DFT results

Formula; System; Functional; Remark; Result
amorphous SiO2 surface with an OH density of 4.1 nm⁻²; "H2 adsorbed on a full inhibitor layer of pivalic acid (bound by tBuCOOH + OH* → C5H9O2* + H2O; 2.8 per nm²), 1.45 nm² cell"; transition-state theory on r2SCAN+rVV10; "this method missed its lab check on layers' densities and losses; one patch of a glass that a learned potential made; the slab has a lower form"; "activation energy of non-dissociative desorption at 250 °C (Arrhenius) 0.01 eV; log10 A (s⁻¹), molecular desorption, 250 °C 12.7; log10(k_des/s⁻¹) for molecular desorption at 150 °C 12.5; log10(k_des/s⁻¹) for molecular desorption at 250 °C 12.5; log10(k_des/s⁻¹) for molecular desorption at 350 °C 12.5; log10(k_des/s⁻¹) for molecular desorption at 450 °C 12.5"
clean Ru(0001); "tetrakis(dimethylamido)hafnium adsorbed on a full inhibitor layer of pyridine (bound by pyridine → pyridine*; 2.5 per nm²), less one molecule per cell,, 1.57 nm² cell"; transition-state theory on rev-vdW-DF2//r2SCAN+rVV10; "not checked against measurements; with estimated vibrations"; "activation energy of non-dissociative desorption at 250 °C (Arrhenius) 0.89 eV; log10(k_des/s⁻¹) for molecular desorption at 150 °C 8.5; log10(k_des/s⁻¹) for molecular desorption at 250 °C 10.5; log10(k_des/s⁻¹) for molecular desorption at 350 °C 11.9"
amorphous Al2O3 surface with an OH density of 7.2 nm⁻²; "MoCl5 adsorbed on a full inhibitor layer of bis(dimethylamino)dimethylsilane (bound by SiMe2(NMe2)2 + H* → SiC4H12N* + C2H7N; 1.8 per nm²), 1.11 nm² cell"; transition-state theory on r2SCAN+rVV10; "not checked against measurements; it binds more strongly between the inhibitors; one patch of a glass that a learned potential made; the slab has a lower form; with estimated vibrations"; "activation energy of non-dissociative desorption at 400 °C (Arrhenius) 0.53 eV; log10 A (s⁻¹), molecular desorption, 400 °C 16.5; log10(k_des/s⁻¹) for molecular desorption at 250 °C 11.4; log10(k_des/s⁻¹) for molecular desorption at 400 °C 12.6"
clean Cu(111); "tetrakis(dimethylamido)hafnium adsorbed on a full inhibitor layer of 1-hexyne (bound by BuCCH → C6H9* + ½ H2; 6.1 per nm²), less one molecule per cell,, 1.48 nm² cell"; transition-state theory on optB88-vdW//r2SCAN+rVV10; "not checked against measurements; the reference layer relaxed to a lower form; with estimated vibrations"; "activation energy of non-dissociative desorption at 250 °C (Arrhenius) 0.98 eV; log10(k_des/s⁻¹) for molecular desorption at 150 °C 7.4; log10(k_des/s⁻¹) for molecular desorption at 250 °C 9.6; log10(k_des/s⁻¹) for molecular desorption at 350 °C 11.1"
clean W(110); "H2 adsorbed on a full inhibitor layer of 3-hexyne (bound by hexyne → C6H9* + ½ H2; 3.4 per nm²), 1.48 nm² cell"; transition-state theory on r2SCAN+rVV10; this method missed its lab check on layers' densities and losses; "activation energy of non-dissociative desorption at 250 °C (Arrhenius) 0.37 eV; log10 A (s⁻¹), molecular desorption, 250 °C 15.0; log10(k_des/s⁻¹) for molecular desorption at 150 °C 10.5; log10(k_des/s⁻¹) for molecular desorption at 250 °C 11.4; log10(k_des/s⁻¹) for molecular desorption at 350 °C 12.0; log10(k_des/s⁻¹) for molecular desorption at 450 °C 12.4"
amorphous HfO2 surface with an OH density of 6.7 nm⁻²; "MoCl5 adsorbed on a full inhibitor layer of butylphosphonic acid (bound by BuPO3H2 + OH* → PC4H10O3* + H2O; 3.3 per nm²), less one molecule per cell,, 1.19 nm² cell"; transition-state theory on optB88-vdW//r2SCAN+rVV10; "not checked against measurements; one patch of a glass that a learned potential made; with estimated vibrations"; "activation energy of non-dissociative desorption at 400 °C (Arrhenius) 1.42 eV; log10(k_des/s⁻¹) for molecular desorption at 250 °C 5.3; log10(k_des/s⁻¹) for molecular desorption at 400 °C 8.4; log10(k_des/s⁻¹) for molecular desorption at 550 °C 10.3"
clean Mo(110); "trimethylindium adsorbed on a full inhibitor layer of (dimethylamino)trimethylsilane (bound by SiMe3(NMe2) → SiC5H14N* + ½ H2; 2.0 per nm²), 1.54 nm² cell"; transition-state theory on optB88-vdW//r2SCAN+rVV10; "not checked against measurements; with estimated vibrations"; "activation energy of non-dissociative desorption at 250 °C (Arrhenius) 0.42 eV; log10(k_des/s⁻¹) for molecular desorption at 150 °C 11.3; log10(k_des/s⁻¹) for molecular desorption at 250 °C 12.2; log10(k_des/s⁻¹) for molecular desorption at 350 °C 12.9"
β-Si3N4(0001) with 6.0 OH/nm² and 6.0 NH/nm²; "MoO2Cl2 adsorbed on a full inhibitor layer of (dimethylamino)trimethylsilane (bound by SiMe3(NMe2) + H* → SiC3H9* + C2H7N; 2.0 per nm²), less one molecule per cell,, 1.50 nm² cell"; transition-state theory on rev-vdW-DF2//r2SCAN+rVV10; "not checked against measurements; the slab has a lower form; with estimated vibrations"; "activation energy of non-dissociative desorption at 400 °C (Arrhenius) 0.53 eV; log10(k_des/s⁻¹) for molecular desorption at 250 °C 11.9; log10(k_des/s⁻¹) for molecular desorption at 400 °C 13.0"